compound	case	functional	remark	C_Q(¹⁷O) [MHz]	electric-field-gradient (EFG) asymmetry η
a-InGaZnO4 obtained at a quenching rate of 270 K ps⁻¹	O atom (bonded to 1 In, 1 Ga and 1 Zn; 3.59 Å from the defect) at interstitial H (charge +1; as a hydroxyl; nearest metals Ga at 2.3 Å, Zn at 2.5 Å, Zn at 2.7 Å, In at 2.8 Å and In at 3.5 Å)	r2SCAN	such values missed their lab check; a learned potential made the glass; includes a lasting rearrangement of the glass	4.12	0.66
am-In2O3	O atom (bonded to 3 In; 3.58 Å from the defect) at interstitial H (charge -1; as H on metal; nearest metals In at 1.7 Å, In at 2.0 Å, In at 3.0 Å, In at 3.1 Å and In at 3.1 Å)	r2SCAN	such values missed their lab check; a learned potential made the glass; usually not the lowest form at this charge; includes a lasting rearrangement of the glass	5.25	0.74